2H-MoS2 (space group P6_3/mmc), complex formed by an oxygen-for-sulfur substitution and a titanium-for-molybdenum substitution (O_{S}–Ti_{Mo}), 2H stacking, cell parameters taken from experiment, defect charge -2
functional: r2SCAN
mean Bader charge on 2 S atoms at 4.0 Å from the defect centre: -0.66 e
mean Bader charge on 2 Mo atoms at 4.1 Å from the defect centre: 1.24 e

sphalerite (ZnS), complex formed by an aluminum-for-zinc substitution and a zinc-site vacancy (Al_{Zn}–V_{Zn}), in the q = -1 charge state
functional: r2SCAN
net Bader charge of one sulfur atom located 4.0 Å from the centre of the defect: -1.17 e
mean Bader charge on 3 Zn atoms at 4.9 Å from the defect centre: 0.93 e
net Bader charge of one zinc atom located 5.0 Å from the centre of the defect: 0.93 e
net Bader charge of one zinc atom located 5.6 Å from the centre of the defect: 0.93 e